Calculated properties

HSE06 + SOC gives a GaSb/In$_{0.25}$Ga$_{0.75}$As$_{0.1875}$Sb$_{0.8125}$ heterostructure, coherently strained to (001)-oriented GaSb an electron barrier from the first layer into the second of -0.294 eV, a hole barrier from the first layer into the second of 0.0395 eV, a calculated first layer's gap of 0.589 eV and a calculated second layer's gap of 0.335 eV. r2SCAN predicts that the (1 3 2) surface plane of AgCuAl$_{2}$Te$_{4}$ [I$\bar{4}$, no. 82] has a surface energy of 0.5 J/m2. r2SCAN+rVV10 gives tetragonal ZnGeAs$_{2}$(100) deposited on orthorhombic Sr$_{3}$Sn$_{2}$O$_{7}$(100) a work of separation of 0.980 J/m², a shortest distance across of 1.84 Å and an interface dipole of 2.36 eV. r2SCAN+rVV10 gives orthorhombic Cu$_{3}$Ge(001) deposited on cubic TiC(100) a work of separation of 2.15 J/m², a shortest distance across of 1.94 Å and a contact potential of -0.0375 eV. r2SCAN+rVV10 predicts that tetragonal NaMgAs(001) deposited on trigonal HfS$_{2}$(0001) has a work of separation of 0.476 J/m², a shortest distance across of 2.90 Å and an interface dipole of -2.20 eV. r2SCAN+rVV10 gives cubic LiBr(100) deposited on cubic MgAl$_{2}$O$_{4}$(110) a work of separation of 0.878 J/m², a shortest distance across of 1.84 Å and an interface dipole of 0.124 eV. r2SCAN+rVV10 predicts that Ni(001) in contact with tetragonal zirconia-structured HfO$_{2}$(001) (remark: this method failed a lab check: a work of adhesion's change between two substrates) has a work of separation of 1.60 J/m², a work of adhesion (at most twice the metal's surface energy) of 1.60 J/m² and a contact angle of 117 degrees. r2SCAN+rVV10 predicts that cubic BeS(100) deposited on orthorhombic Ag$_{2}$BaSnS$_{4}$(001), lattice match 2 has a work of separation of 1.05 J/m², a shortest distance across of 2.13 Å and an interface dipole of 1.87 eV. r2SCAN+rVV10 gives hexagonal Zr$_{2}$InN(0001) deposited on tetragonal Ba$_{2}$PbO$_{4}$(001) (remark: this method failed a lab check: work of separation) a work of separation of 4.85 J/m². r2SCAN+rVV10 with HSE06 band edges gives a cubic Na$_{3}$OCl(100)/cubic Ca$_{4}$Al$_{6}$O$_{13}$(100) stack a valence offset (film less substrate) of 2.75 eV and a conduction offset (film less substrate) of 0.811 eV. r2SCAN+rVV10 predicts that hexagonal Ti(10$\bar{1}$0) deposited on tetragonal BaZrN$_{2}$(001) (remark: this method failed a lab check: work of separation) has a work of separation of 2.05 J/m². r2SCAN+rVV10 gives Pnma NiSi(001) on C2/c CaGa4O7(110) a shortest distance across of 1.68 Å and an interface dipole of 0.725 eV. r2SCAN+rVV10 predicts that I4/mmm In(101) on P6/mmm ScB2(11-20), fit 4 has a work of separation of 2.12 J/m², a shortest distance across of 2.55 Å and a contact potential of 0.181 eV. r2SCAN+rVV10 with HSE06 band edges predicts that 1L-MoS$_{2}$ on a Td-MoTe$_{2}$ electrode (remark: this method failed a lab check: a barrier's change between two contacts, against spectra) has an electron barrier of 0.618 eV and a hole barrier of 1.46 eV. r2SCAN+rVV10 with HSE06 band edges gives a cubic BN(110)/tetragonal AlGaAs$_{2}$(100) [zincblende (110)] stack, lattice match 2 a valence offset (film less substrate) of -2.38 eV and a conduction offset (film less substrate) of 1.66 eV. r2SCAN+rVV10 predicts that cubic NbN(100) deposited on cubic MgO(100) (remark: this method failed a lab check: work of separation) has a work of separation of 0.650 J/m².